Computed values

Rb2CaThTe4 in P2/m by r²SCAN+rVV10 → b-axis hole effective mass 0.59 m_e, hole effective mass at 4° from the a axis 1.0 m_e, hole effective mass at 4 degrees from the direction perpendicular to the ab plane 3.1 m_e
CsYMgI6 in P312 by r²SCAN+rVV10 → average Bader volume of Cs 40.7 Å3, average Bader volume of Y 15.9 Å3, average Bader volume of Mg 6.6 Å3, average Bader volume of I 53.5 Å3